Simulation summary

| Crystal | Symmetry | Case | Theory | Lattice constant a [Å] | Lattice constant c [Å] | Mean distance from the doped site to its 9 nearest neighbours [Å] | Change in volume per atom [%] |
|---|---|---|---|---|---|---|---|
| TiFeP | P-62m | S_P (next to 3 Fe and 6 Ti), sublattice concentration 1/9 | r2SCAN | 5.914 | 3.564 | 2.432 | -0.311 |